Simulation summary

When orthorhombic Cu₂MgSiS₄ (space group Pmn2₁, No. 31) (wavelength: 589) is calculated with HSE06 with independent particles, the HSE06 absorption coefficient at 589 nm is 0 per μm, the ion-clamped IPA dielectric constant computed on HSE06 bands is 5.36 and the Abbe number ν_d calculated with HSE06 bands is 17.4.
We ran HSE06 with independent particles on tetragonal Zr₃GeO₈ (space group I4̄2m, No. 121) (wavelength: 589) and found that its HSE06 absorption coefficient at 589 nm is 0 per μm, its ion-clamped IPA dielectric constant computed on HSE06 bands is 4.19 and its Abbe number ν_d calculated with HSE06 bands is 44.2.